First-principles data

Formula & Symmetry & Case & Method & Remark & Result & expt. \\
\hline
Fe-Sn-Pb compound Fe2Sn3Pb & No. 42 & - & SevenNet-l3i5 (machine-learned potential) & - & average volume per atom 20 Å³ per atom & - \\
Zr-Ga-Al compound ZrGa2Al3 & - & (001)-cut slab, thickness t ≈ 12 Å (ordered-cell indices), In substitution at the outermost Al sites & PBEsol & - & theoretical VBM–CBM gap 0.0 eV & - \\
L12 Ni3Fe & No. 221 & - & MS-PBEl & - & electronic density of states near the Fermi level (within about 0.4 eV) 0.674 states/eV per atom; spin polarization near EF -60.27 %; maximum local spin moment 3.056 Bohr magnetons & ordered moment 2.97 μB (Cu3Au type, for Fe, ordered, neutron diffraction) \\
Ge3SiC4 & P-6m2 & - & HSE06+D3(BJ) & - & theoretical widest gap in the density of states around EF 2.278 eV; theoretical E_LUMO − E_HOMO 2.278 eV & - \\
Cu2SiS3 & Fdd2 & (010) surface, 16.5 Å film & SG4 & doubtful: it includes the strain energy of another functional's geometry & surface energy γ 0.4 J/m² & - \\
TaSn2S4Se2 & No. 164 & neutral vacant tantalum site, calculated in a cell of 36 atoms & HSE06+D3(BJ) & - & electronic density of states near the Fermi level (within about 0.4 eV) 0.252 states/eV per atom & - \\
GaAl4P2As3 (100) surface & No. 119 & 7.9 Å slab & r2SCAN & - & IP 5.7 eV & - \\
MnCN2 & R-3m & S substituting for N, 1 in 16 & r2SCAN+rVV10 & - & substitutional energy 2.9 eV & - \\
CsAgRuBr3Cl3 & No. 1 & - & PBEsol & - & density ρ 3.820 g/cc; average nearest-neighbour interatomic distance 2.519 angstrom; lattice parameter a 6.657 angstrom; unit cell dimension b 6.694 angstrom; lattice constant c 7.701 angstrom; average Cl nearest-neighbor distance 2.319 angstrom & - \\
iron aluminum boride Fe3Al2B2 & No. 65 & (100) surface plane, 7.2 Å slab & PBEsol & - & electron work function 4.5 eV & - \\
nickel silicide NiSi2 & No. 139 & manganese substituting for nickel, doped at 1 in 8, biaxially strained by -0.75% in the (001) plane & WC & doubtful: it includes the strain energy of another functional's geometry & substitutional energy -0.2 eV & - \\
Sc-Ti compound ScTi3 & No. 59 & (001) surface plane, 20.9 Å slab & GAM & - & electronic density of states near the Fermi level (within about 0.2 eV) 1.349 states/eV per atom & - \\
L21 ThAu2In (110) surface & - & 7.5 Å slab & r2SCAN & - & theoretical VBM–CBM gap 0.0 eV & - \\
Sr2SnSb2 & P4/mbm & (100) surface, 16.4 Å film & LDA & doubtful: it includes the strain energy of another functional's geometry & surface energy γ 0.6 J/m² & - \\
In7AlP7As & No. 6 & neutral vacant phosphorus site (site 3 of 7), calculated in a cell of 32 atoms & r2SCAN & - & average outward displacement of the defect's nearest neighbors -0.122 angstrom; displacement d_max of the most displaced host atom 0.572 angstrom & - \\
InSiTe3 & No. 162 & cadmium substituting for indium, 1 in every 6 substituted & optB88-vdW & doubtful: it includes the strain energy of another functional's geometry & substitutional energy 0.5 eV & - \\